Compound	Symmetry	System	Theory	Remark	Result	measured
tetragonal Ag2ZnPbTe4	I-42m	3 GPa	GGA-PBEsol	without LO-TO splitting	ω_max(Γ) 205 cm^-1	-
orthorhombic Mg2Sc2Ni	Fmmm	-	HSE12s	doubtful: the k-mesh, or the interpolation on it, may be too coarse	mean atomic volume 20.5 Å3/atom	-
trigonal AcScTeO6	P312	uniaxial strain ε = -1% along [0001]	r²SCANh	-	mean atomic volume 14.6 Å3/atom	-
tetragonal Cd2Zn3O5	I-4m2	-	GGA-PBEsol	-	mean atomic volume 13.3 Å3/atom	-
tetragonal Ca2AgGaTe4	I-42m	-	r²SCAN	-	density 4.269 g cm⁻³; average nearest-neighbor distance 2.775 angstrom; a-axis lattice constant 6.637 angstrom; length of lattice vector c 13.56 angstrom; average of the 4 shortest interatomic distances from the Ca site 3.046 angstrom	-
ZnPbGeO4	Pmc21	-	r²SCAN+rVV10	-	mean atomic volume 12.8 Å3/atom	-
Ag6AsPS8	Pm	-	PET-MAD-S 1.6 (machine-learned potential)	-	bulk elastic modulus 47 GPa	-
triclinic Ga4Se3S5	P1	(001) plane strained biaxially by +2.4%, remaining dimensions unchanged	LDA	-	E(ε) − E(0) 6.549 meV/atom; ⟨σ∥⟩ (tension positive) 1.894 GPa	-
Cd5S3Te2	Imm2	-	r²SCAN	-	calculated electronic band gap 0.70 eV	CdS0.6Te0.4 (alloy): optical gap 1.54 eV (film, direct allowed transition, Tauc plot)
Ba2AlTaO6	P4/mmm	-	GGA-PBEsol	-	ΔHf -3.11 eV per atom	-
rhombohedral GaN (gallium(III) nitride)	R3m	biaxially strained by +1.6% in the (0001) plane	GFN1-xTB (tight binding)	-	E(ε) − E(0) 4.268 meV/atom; ⟨σ∥⟩ (tension positive) 3.216 GPa	-
monoclinic Rb2H2Te	C2/c	-	r²SCAN	without LO-TO splitting	ω_max(Γ) 4285 cm^-1	-